LC-ωPBE-D3(BJ)/SMD//B3LYP-D4 run on the aqueous cleavage of the Si-N bond of Si(NH2)3-N(SiH3)2 (a cluster model of silicon nitride) by H3PO4, 3 further explicit waters, etchant at 1 mol/L, associative path (remark: this method missed its lab check; probably overstates the barrier, as another protonated group would leave first; ωB97M-V's Si-N barriers are far below those from measured etch rates) finished: Gibbs energy barrier at 25 °C (largest rise from the reactants or any minimum reached first) = 66.2 kJ/mol, log10 of the Eyring rate per bond in s⁻¹ (25 °C, 1 mol/L of etchant) = 1.2
r²SCAN ΔSCF on r²SCAN+rVV10 geometries run on bare, unpassivated (100) TiN, I atom (bonded to Ti of the surface; one of 2 alike) of intact adsorbed SiH2I2, coverage 0.86 per nm² (remark: its lab check passed, but had no case like this; partly dissociated, with a bond stretched by over 18%) finished: core-level I 3d5/2 binding energy (from the Fermi level, calibrated to one measured line) = 619.41 eV
r²SCAN-D4//ωB97X-D3(BJ) run on the gas-phase dissociative ionization e⁻ + In(OSiH3) → In⁺ + SiH3O + 2 e⁻ (remark: not checked against measurements) finished: thermochemical threshold energy at 0 K = 10.21 eV
harmonic transition-state theory on r²SCAN+rVV10//rev-vdW-DF2 run on the reaction BNB* → BN* + B* on Mo(110) (remark: the same calculation in rev-vdW-DF2 missed its lab check on barriers) finished: log10 of the forward rate constant in s⁻¹ (200 °C) = 0.3, log10 of the forward rate constant in s⁻¹ (300 °C) = 2.5, log10 of the forward rate constant in s⁻¹ (400 °C) = 4.0, log10 of the backward rate constant in s⁻¹ (300 °C, per site at unit coverages) = 2.9
HSE06 hybrid DFT run on V_O–H complex near the a-SiO2/a-InGaZnO4 interface, model 2, 1.8 Å into the amorphous SiO2 from interface 2 (remark: one site in one model; includes a wider rearrangement of the stack; not checked against measurements) finished: binding energy (positive if bound) relative to a free H atom (charge +1 before and after) = 4.06 eV, binding energy (positive if bound) relative to a free H atom (Fermi level at the CBM of amorphous InGaZnO4) = 3.30 eV
harmonic transition-state theory on r²SCAN+rVV10//rev-vdW-DF2 run on SiF3N(CH3)2* → N(CH3)2* + SiF3* on Ni-terminated δ-Ni2Si(100) (lattice parameters b < a < c) (remark: the same calculation in rev-vdW-DF2 missed its lab check on barriers; DFT didn't follow the whole path) finished: log10 of the forward rate constant in s⁻¹ (200 °C) = 2.6, log10 of the forward rate constant in s⁻¹ (300 °C) = 4.3, log10 of the forward rate constant in s⁻¹ (400 °C) = 5.5, log10 of the backward rate constant in s⁻¹ (300 °C, per site at unit coverages) = 3.4, log10 of the reaction probability per collision from the gas (300 °C) = -2.5
rev-vdW-DF2 run on splitting of chemisorbed TaCl3 into adsorbed TaCl2 and a chlorine adatom on Si-terminated TaSi2(10-12) (remark: this method puts whole depositions too far uphill; the surface itself rearranges) finished: reaction energy (each species adsorbed separately) = -0.04 eV
r2SCAN meta-GGA run on Si3N4 in P63/m, β-Si3N4-type structure, in uniaxial strain normal to (11-20), lateral lattice held finished: volume change (at 18% tensile strain) = 18.0 %, volume change (at 20% tensile strain) = 19.9 %, volume change (at 21% tensile strain) = 21.0 %, volume change (at 21.8% tensile strain) = 21.8 %, volume change (at 22.5% tensile strain) = 22.5 %, volume change (at 24% tensile strain) = 24.0 %
optB88-vdW//rev-vdW-DF2 run on HCO adsorbed on Rh(111) with a precoverage of 4.0 CHC nm⁻², 1.01 nm² cell (remark: the same calculation in rev-vdW-DF2 missed its lab check on clean surfaces; the surface itself rearranges; the layer rearranges into a lower form than its reference) finished: formation energy (against CH4(g), H2O(g) and H2(g)) = 1.22 eV
HSE06 (relaxed in HSE06) run on interstitial O in amorphous In-Ga-Zn oxide (In:Ga:Zn = 1:3:2), at a site where it rests at charge 0 as a peroxide ion, with O bonded to Ga at 1.87 Å, Zn at 2.03 Å, and O bonded to Zn at 2.13 Å, In at 2.20 Å, Fermi level at the conduction band minimum, against ½O2 (remark: a learned potential made the glass; not checked against measurements, and a related check on crystals missed; one site in one model) finished: formation energy (charge -1) = 0.20 eV, formation energy (charge -2) = -1.29 eV
PBEsol ΔSCF on r²SCAN+rVV10 geometries run on bare, unpassivated (110) RuAl, I atom (bonded to Hf, and to 2 Ru of the surface; one of 2 alike) of intact adsorbed HfI4, coverage 1.00 per nm² (remark: its lab check passed, but had no case like this; partly dissociated, with a bond stretched by over 18%) finished: core-level I 3d5/2 binding energy (from the Fermi level, calibrated to one measured line) = 619.93 eV
r²SCAN on HSE06 geometries run on quartz (silica) in P3221, no. 154, Sc_Si defect, charge 0, spin 1/2, about C1 symmetry, nucleus: Si with 4 O at 1.59 to 1.67 Å, 1.67 Å from the atom with the most spin (remark: HSE06, which gave the structure, may spread the hole too far) finished: net spin on the atom (in its Voronoi cell) = -0.011 electrons
HSE06 on r²SCAN geometries run on a-In–Ga–Zn–O with cation ratio In:Ga:Zn = 1:3:6, Zn atom (bonded to 4 O; 2.89 Å from the defect) at interstitial H (charge -1; as H on metal; nearest metals Ga at 1.6 Å, In at 2.4 Å, Zn at 2.9 Å, Ga at 2.9 Å and Ga at 3.0 Å) (remark: such values missed their lab check; a learned potential made the glass; usually not the lowest form at this charge) finished: quadrupole coupling C_Q of ⁶⁷Zn = -14.6 MHz
B2GP-PLYP-D3(BJ)//ωB97X-D3(BJ) run on Li⁺ production in the gas phase through e⁻ + LiCl → Li⁺ + Cl + 2e⁻ (remark: not checked against measurements) finished: thermochemical threshold energy at 0 K = 10.16 eV
HSE06 (relaxed in HSE06) run on low-density amorphous InGaZnO4 (4.75 g/cm³) with one O atom replaced by F, at an O site originally bonded to In at 2.11 Å, In at 2.14 Å, In at 2.26 Å, Fermi level at the conduction band minimum, against ½F2 and ½O2 (remark: a learned potential made the glass; not checked against measurements; one site in one model) finished: formation energy (charge +1) = -1.14 eV, formation energy (charge -1) = -0.77 eV
transition-state theory on optB88-vdW//r²SCAN+rVV10 run on amorphous Al2O3 with 7.2 OH/nm², reaction O-H* + MoCp2H2 → O-MoH2(C5H5)* + CpH (MoCp2H2 = bis(cyclopentadienyl)dihydridomolybdenum) at a full inhibitor layer of bis(dimethylamino)dimethylsilane (bound by SiMe2(NMe2)2 + H* → SiC4H12N* + C2H7N; 1.8 per nm²), 1.11 nm² cell, gas at 10 Pa (remark: not checked against measurements; one patch of a glass that a learned potential made; the slab has a lower form; with estimated vibrations) finished: log10 of the net rate per site in s⁻¹, ignoring competing reactions (150 °C) = -20.5, log10 of the net rate per site in s⁻¹, ignoring competing reactions (250 °C) = -16.7, log10 of the net rate per site in s⁻¹, ignoring competing reactions (350 °C) = -14.1